Computed values

diamond (C), substitutional cadmium impurity, net charge +1, spin state S = 3/2, defect symmetry ~Td by PBEsol on HSE06 geometries (remark: such values missed their lab check; not corrected for spin contamination; values under 150 MHz may be the supercell's) => zero-field splitting D (spin-spin part only) 0.00 MHz, size of the zero-field splitting E (spin-spin part only) 0.00 MHz